Computed values

| Compound | Symmetry | System | Functional | Remark | Electron affinity χ [eV] |
|---|---|---|---|---|---|
| BaAs3 | P21/c | (001) surface, 8.5 Å film | HSE06 | - | 3.3 |
| Ge3 Si1 | Pmc2_1, orthorhombic | (010) surface plane, slab thickness 13.7 Å, H-passivated | PBEsol | - | 3.7 |
| H1 N1 Sr1 | Cmcm, orthorhombic | (001) surface plane, thickness t = 10.8 Å | r²SCAN | - | 1.1 |
| Al1 K1 S2 | C2/c, monoclinic | (001) surface plane, thickness t = 5.1 Å | r²SCAN | doubtful: the cells may differ in a second way, such as a distortion that only some of them made, so their differences needn't come from the stated change | 1.7 |
| O4 Sb1 Sc1 | P2_1/c, monoclinic | (001) surface plane, thickness t = 13.2 Å | r²SCAN | - | 4.4 |
| TlPtAsO6 | P312 | (11-20) surface, 10.2 Å film | r2SCAN-L | - | 6.4 |
| NaRaIrH6 | F-43m | (110) surface, 8.4 Å film | HSE06 | doubtful: the cells may differ in a second way, such as a distortion that only some of them made, so their differences needn't come from the stated change | 1.4 |
| Mg1 O6 Sc2 Sn1 | P-3m1, trigonal | (10-10) surface plane, thickness t = 8.7 Å | LDA | - | 4.3 |